Calculated properties

crystal	symmetry	case	functional	remark	result
AuAl	P21/m	C at a vacancy of Au near Au on Al's site, replacing one 2e Al atom whose nearest neighbor is Au at 2.61 Å, cell with β = 92°	r²SCAN	not checked against measurements; a lower pair with a displaced host atom isn't counted; may depend on the cell's size	formation energy relative to that of C's most stable site (extreme Au-rich limit, where a native defect costs no energy) 0.10 eV; formation energy relative to that of C's most stable site (extreme Al-rich limit, where a native defect costs no energy) 2.03 eV; formation energy relative to that of C's most stable site (chemical potentials midway between their two extremes) 1.07 eV
Cu2Al3	P-3m1	C interstitial, displacing one Cu atom from its lattice site	GGA-PBEsol	not checked against measurements; a lower pair with a displaced host atom isn't counted	formation energy relative to that of C's most stable site (extreme Cu-rich limit, where a native defect costs no energy) 0.30 eV; formation energy relative to that of C's most stable site (extreme Al-rich limit, where a native defect costs no energy) 0.69 eV; formation energy relative to that of C's most stable site (chemical potentials midway between their two extremes) 0.49 eV
Al2Lu	Fd-3m	pair made of the C interstitial and a missing Lu atom	GGA-PBEsol	not checked against measurements; a host atom left its site as it relaxed	formation energy relative to that of C's most stable site (extreme Al-rich limit, where a native defect costs no energy) 0.67 eV; formation energy relative to that of C's most stable site (extreme Lu-rich limit, where a native defect costs no energy) 2.71 eV; formation energy relative to that of C's most stable site (chemical potentials midway between their two extremes) 1.69 eV